Calculated properties

At the HSE06@PBE level, NaLiTa2O6 in R3, no. 146 (under uniaxial strain of -4.5% in the [11-20] direction, other dimensions fixed) shows a theoretical bandgap of 5.24 eV.
According to MACE-MPA-0 (machine-learned potential), GeSb2Te4 (GST124) in I-4m2, no. 119 has a volume of 32.1 Å3/atom.
At the MACE-MPA-0 (machine-learned potential) level, SbGa2AlP4 in P-4m2 shows a min. optical phonon freq. at Γ (imag. as negative) of 31.35 cm^-1.
According to PBEsol, Sr2CdFeO4 in I4/mmm, no. 139 has a min. optical phonon freq. at Γ (imag. as negative) of -32.69 cm^-1.